Simulation summary

When amorphous Al52Ti26Zr13Bi9 oxide is calculated with r2SCAN+rVV10 (remark: a learned potential made the glass), the harmonic heat capacity (500 K) is 0.688 J/(g K) and the harmonic heat capacity (600 K) is 0.718 J/(g K).
We ran r2SCAN+rVV10 on amorphous aluminum hafnium oxynitride (Hf/(Al+Hf) = 0.5, N/(N+O) = 0.5) (remark: a learned potential made the glass) and found that its harmonic heat capacity (500 K) is 0.416 J/(g K) and its harmonic heat capacity (600 K) is 0.435 J/(g K).
We ran r2SCAN+rVV10 on amorphous Zr89Hf11 oxide (remark: a learned potential made the glass) and found that its harmonic heat capacity (100 K) is 0.165 J/(g K), its harmonic heat capacity (150 K) is 0.261 J/(g K), its harmonic heat capacity (200 K) is 0.335 J/(g K), its harmonic heat capacity (250 K) is 0.389 J/(g K), its harmonic heat capacity (300 K) is 0.428 J/(g K) and its harmonic heat capacity (400 K) is 0.477 J/(g K).
We ran r2SCAN+rVV10 on a-In₀.₉₂Si₀.₀₈O₁.₅₄ (remark: a learned potential made the glass) and found that its harmonic heat capacity (500 K) is 0.431 J/(g K) and its harmonic heat capacity (600 K) is 0.444 J/(g K).
We ran r2SCAN+rVV10 on amorphous Sb24Ge10Se66 (remark: a learned potential made the glass) and found that its harmonic heat capacity (500 K) is 0.277 J/(g K) and its harmonic heat capacity (600 K) is 0.278 J/(g K).
We ran DFT (r2SCAN) on a-Ta₀.₃₆Si₀.₁₄N₀.₅ (remark: a learned potential made the glass) and found that its harmonic heat capacity (100 K) is 0.108 J/(g K), its harmonic heat capacity (150 K) is 0.155 J/(g K), its harmonic heat capacity (200 K) is 0.192 J/(g K), its harmonic heat capacity (250 K) is 0.221 J/(g K), its harmonic heat capacity (300 K) is 0.243 J/(g K) and its harmonic heat capacity (400 K) is 0.272 J/(g K).
We ran r2SCAN+rVV10 on a-Hf₀.₄₆Al₀.₄₄La₀.₀₅Si₀.₀₅O₁.₇₆ (remark: a learned potential made the glass) and found that its harmonic heat capacity (100 K) is 0.138 J/(g K), its harmonic heat capacity (150 K) is 0.215 J/(g K), its harmonic heat capacity (200 K) is 0.281 J/(g K), its harmonic heat capacity (250 K) is 0.332 J/(g K), its harmonic heat capacity (300 K) is 0.372 J/(g K) and its harmonic heat capacity (400 K) is 0.424 J/(g K).
We ran r2SCAN+rVV10 on amorphous C95Si5 at 2.289 g/cm³ (remark: a learned potential made the glass) and found that its harmonic heat capacity (500 K) is 1.22 J/(g K) and its harmonic heat capacity (600 K) is 1.37 J/(g K).
When a-Hf₀.₅₅Si₀.₂₆Al₀.₁₉O₁.₉₁ is calculated with r2SCAN+rVV10 (remark: a learned potential made the glass), the harmonic heat capacity (500 K) is 0.438 J/(g K) and the harmonic heat capacity (600 K) is 0.458 J/(g K).
We ran r2SCAN+rVV10 on amorphous In61Ga32Zn7 oxide (remark: a learned potential made the glass) and found that its harmonic heat capacity (500 K) is 0.462 J/(g K) and its harmonic heat capacity (600 K) is 0.475 J/(g K).
We ran r2SCAN+rVV10 on amorphous Ti92La8 oxide (remark: a learned potential made the glass) and found that its harmonic heat capacity (100 K) is 0.228 J/(g K), its harmonic heat capacity (150 K) is 0.368 J/(g K), its harmonic heat capacity (200 K) is 0.480 J/(g K), its harmonic heat capacity (250 K) is 0.565 J/(g K), its harmonic heat capacity (300 K) is 0.627 J/(g K) and its harmonic heat capacity (400 K) is 0.707 J/(g K).